First-principles data

## WSi3O8 (space group Cmmm, No. 65)
PET-OMAD-S (machine-learned potential) results
bulk modulus B_0: 276 GPa